According to r²SCAN+rVV10, a 2D form of indium monosulfide (InS) (bilayer, 0° twist, S atop S) has an electron affinity of 4.5 eV.
At the r²SCAN+D3(BJ) level, a 2D form of GaInSSe (parallel bilayer, Se-on-S stacking) (remark: doubtful) shows an electron affinity of 4.5 eV.
At the revPBE+D3(BJ) level, a 2D form of copper(I) iodide (CuI) (parallel bilayer, I-on-Cu stacking) shows an electron affinity of 2.7 eV.
According to HSE06@PBE, a 2D form of platinum dioxide (PtO₂) has an electron affinity of 5.0 eV.
At the HSE06 hybrid DFT level, a 2D form of GaInSTe (bilayer, 180° twist, S above a hollow site) (remark: doubtful) shows an electron affinity of 3.4 eV.
According to HSE06 hybrid DFT, a sheet of WSTe (two layers, parallel, S over W) (remark: doubtful) has an electron affinity of 2.9 eV.
According to DFT-LDA, a sheet of GeSb2Se4 (remark: doubtful) has an electron affinity of 4.8 eV.
At the PBE+D3(BJ) level, a 2D form of SSeZr shows an electron affinity of 5.2 eV.
According to DFT-LDA, a 2D form of Bi₂SeTe₂ (remark: doubtful) has an electron affinity of 4.9 eV.
At the vdW-DF-C09 level, a 2D form of SeTeW (bilayer, 180° twist, Te on top of Se) (remark: doubtful) shows an electron affinity of 4.7 eV.
At the PBE+D3(BJ) level, a sheet of In2TeSe (two layers, turned 180°, Se over Te) (remark: doubtful) shows an electron affinity of 4.2 eV.
According to WC, a 2D form of tungsten ditelluride (WTe₂) has an electron affinity of 3.6 eV.